Within r2SCAN, Y3Zn2Al7 (R-3m) (remark: doubtful) is found to have a near-Fermi-level density of states (DOS, window half-width ≈ 0.4 eV) of 0.313 states/eV per atom.
Within WC, substitutional Cr on the Mo site (site 1 of 2) in delta-molybdenum mononitride (P63mc) (1 in 16) is found to have a near-Fermi-level density of states (DOS, window half-width ≈ 0.4 eV) of 0.409 states/eV per atom.
Within HSE06, Sc2Se (I4/mmm) is found to have a near-Fermi-level density of states (DOS, window half-width ≈ 0.4 eV) of 0.588 states/eV per atom.
Substitutional Ag on the Ti site in h-TiAl2 (12.5% Ag) was studied in PBEsol+SOC, where its near-Fermi-level density of states (DOS, window half-width ≈ 0.4 eV) equals 0.483 states/eV per atom.
Mg8Ag2In (Imm2) was studied in HSE12s, where its near-Fermi-level density of states (DOS, window half-width ≈ 0.4 eV) equals 0.285 states/eV per atom.
ZrReSe4 (C2/m) was studied in r²SCAN+rVV10, where its near-Fermi-level density of states (DOS, window half-width ≈ 0.4 eV) equals 0.450 states/eV per atom.
Substitutional Ge on the C site (site 3 of 3) in Sn3Si4C3 (P1) (1 in 9) was studied in r2SCAN, where its near-Fermi-level density of states (DOS, window half-width ≈ 0.4 eV) equals 0.138 states/eV per atom.
Substitutional Sb on the Pd site in TaPd2 (Immm) (1 in 18) was studied in r²SCAN+rVV10, where its near-Fermi-level density of states (DOS, window half-width ≈ 0.4 eV) equals 0.499 states/eV per atom.
Au substituting for Co in FeCoHfSi2 (I-4m2) (1 in 5) was studied in PBEsol, where its near-Fermi-level density of states (DOS, window half-width ≈ 0.4 eV) equals 0.540 states/eV per atom.
Within LDA, In2BPAs2 (Imm2) is found to have a near-Fermi-level density of states (DOS, window half-width ≈ 0.4 eV) of 0.109 states/eV per atom.
Within rev-vdW-DF2, Mg2Rh5B4 (Fmmm) is found to have a near-Fermi-level density of states (DOS, window half-width ≈ 0.4 eV) of 0.320 states/eV per atom.
Within r²SCAN+rVV10, Sc2TeSe (R-3m) is found to have a near-Fermi-level density of states (DOS, window half-width ≈ 0.4 eV) of 0.563 states/eV per atom.